Compound	Space group	System	Theory	Remark	Result
CsFe2P2	I4/mmm, No. 139	non-spin-polarized	r2SCAN	-	formation energy per atom -0.39 eV atom⁻¹
ScZrCoSi2	C2/m	-	r2SCAN	-	calculated density 5.19 g cm⁻³; E_coh 5.59 eV atom⁻¹; total density of states (TDOS) at EF 0.554 per eV per atom
wurtzite-derived zinc antimony nitride	-	-	PBE	-	volume per atom 13.3 Å³ per atom
potassium tritelluride (K2Te3)	Imma, No. 74	-	r2SCAN+rVV10	-	calculated density 3.96 g cm⁻³; E_hull (compound itself excluded from the hull) 84 meV atom⁻¹; E_coh 2.65 eV atom⁻¹
CsFe2F7	Cmmm	-	r2SCAN+U	-	computed bandgap 3.84 eV
manganese molybdate (MnMoO4)	Cmmm, No. 65	-	r2SCAN+U	-	highest magnetic moment on any atom 3.36 μ_B; μ0M 0.91 T; magnetic energy difference ΔE = E_other − EFM (lowest-energy other order) 34 meV per magnetic atom
Th2Rh3Ge	P63/mmc	-	r2SCAN	-	net magnetization 0.00 μ_B/atom
Ga2VO4(PO4)	C2, No. 5	-	r2SCAN+U	-	calculated density 3.17 g cm⁻³
Ba2MnTeO6	Fm-3m, No. 225	transition: Néel	r2SCAN	-	magnetic energy difference E_disordered − E_ordered 6 meV per spin; local magnetic moment ratio m_disordered/m_ordered 100 %; pressure change on spin disordering 0.0 GPa
LiCu3TiS4	Fmm2, No. 42	-	r2SCAN+rVV10	-	net magnetization 0.00 μ_B/atom
NaPb2IF4	P4mm, No. 99	-	HSE06+D3	-	computed min. direct gap 4.07 eV; calculated density 6.70 g cm⁻³; E_hull (compound itself excluded from the hull) 28 meV atom⁻¹
LaIr4Sn12	Im-3, No. 204	-	r2SCAN	-	formation energy per atom -0.24 eV atom⁻¹
CaEu2H6	P-62m, No. 189	-	r2SCAN+rVV10	-	net magnetization 1.56 μ_B/atom
NaEuIrH6	F-43m	-	r2SCAN	the magnetic order is undecided	highest magnetic moment on any atom 6.73 μ_B; μ0M 0.82 T; magnetic energy difference ΔE = E_other − EFM (lowest-energy other order) 4 meV per magnetic atom
Cs3LaF6	R-3	-	r2SCAN	-	calculated density 4.18 g cm⁻³; E_hull (compound itself excluded from the hull) 26 meV atom⁻¹; E_coh 4.63 eV atom⁻¹
LaRh3	Pm-3m, No. 221	-	PBE	-	formation energy per atom -0.32 eV atom⁻¹